MEAM (force field) predicts that FePd (space group R-3m) has a bulk modulus of 169 GPa.

DFT (r2SCAN) predicts that Rb2NbCl6 (space group Fm-3m) (on the lattice of Rb2NbBr6) has a bulk modulus of 4 GPa.

DFT (PBEsol) predicts that Cd6STe5 (space group No. 156) has a bulk modulus of 43 GPa.

rVV10 gives C6H23N3NiO7Te (space group P-1) a bulk modulus of 19 GPa.

PET-OMAD-S (machine-learned potential) predicts that Zr2Ir2InAl (space group P-6m2) has a bulk modulus of 161 GPa.

MACE-MPA-0 (machine-learned potential) gives HfZrAg (space group No. 107) a bulk modulus of 106 GPa.

PET-OMat-S (machine-learned potential) predicts that NiSn4 (space group No. 152) has a bulk modulus of 58 GPa.

DFT (PBEsol) predicts that NaNi2In2 (space group C2/m) has a bulk modulus of 60 GPa.